DFT results

| Crystal | Symmetry | Case | lab value | Method | Remark | Result |
|---|---|---|---|---|---|---|
| ZrRh26 | Fm-3m | - | - | HSE | - | mean density of states in a window of roughly ±0.4 eV centred on E_F 0.913 states/eV per atom |
| scandium(III) sulfide | P-3m1 | - | Sc2S3 (Fddd): formation enthalpy -1171.5 kJ/mol, or -2.4284 eV/atom (298 K) | MACE-MPA-0+D3(BJ) (machine-learned potential) | - | E_f -1.98 eV per atom |
| HfCr3Zn2N2 | Cm | - | - | GGA-PBEsol | - | magnetization M 0.30 μB per atom |
| ordered CsMg0.5Cd0.5Sb0.75As0.25 | Fmm2 | - | - | r²SCAN | - | E_f -0.64 eV per atom |
| Mo2CoNi | P4/mmm | neutral Co_Mo defect, 32-atom cell | - | GGA-PBEsol | - | mean density of states in a window of roughly ±0.4 eV centred on E_F 0.951 states/eV per atom; spin polarisation of the electronic states near the Fermi level 2.82 %; net magnetic moment of the simulation cell (spin only) 5.207 μB; maximum spin magnetic moment on a single atom 1.126 μB |
| WMo2S5Te | P3m1 | neutral W_Mo defect (next to 3 S and 3 Te), 36-atom cell, from the pure elements | - | HSE | doubtful: it includes the strain energy of another functional's geometry | E_f 0.41 eV |
| Zr2Ti3NbN6 | Pm | neutral Zr-on-Ti antisite (site 1 of 3), 24-atom cell, from the pure elements | - | GGA-PBEsol | - | E_f 0.11 eV |
| β-molybdenum monoboride(100) slab | - | 4.7 Å film | - | vdW-DF3-opt2 | - | workfunction 4.65 eV |
| In5AlNP5 | P1 | O_N defect, 1 in 4 | - | HSE | doubtful: it includes the strain energy of another functional's geometry | substitution energy -2.55 eV |
| In3GaAl2N6 | C2 | - | - | PET-OMat-S+D3(BJ) (machine-learned potential) | - | E_f -0.60 eV per atom |
| HfNi4Al3 | P4/mmm | neutral V_Hf defect, 32-atom cell, from the pure elements | - | GGA-PBEsol | - | E_f 2.92 eV |
| Au2Ag6Sb(010) slab | Immm | 8.7 Å film | - | r²SCAN | - | avg. NN distance r_NN 2.831 Å; slab thickness between the outermost nuclei 7.106 Å; shortest interatomic contact 2.792 Å |